| compound | case | method | remark | stable charge state at the Si VBM [e] | stable defect charge at the n-type limit of the Si gap (EF = E_CBM) [e] |
|---|---|---|---|---|---|
| hydrogen interstitial (H_i) in the vicinity of the Si(001)–SiO2 interface (structural model 2) | 3.9 Å deep in the amorphous SiO2 measured from interface #1, number of H bonds 1 for charge +1 e and 1 for charge -1 e | TASK | one site in one model; shallow levels aren't counted; its rebonding leaves an atom further out short of a bond; the defect moves or rebonds away from this site | 0.00 | -1 |